crystal; system; theory; remark; eQV_zz/h at the ⁴⁵Sc nucleus [MHz]
monoclinic HfO2; Sc_Hf-Ta_Hf, charge -1, spin 1/2, about C1 symmetry, nucleus: Sc with 7 O at 2.06 to 2.34 Å, part of the defect, 3.25 Å from the atom with the most spin; r2SCAN on HSE06 geometries; not checked against measurements; -8.47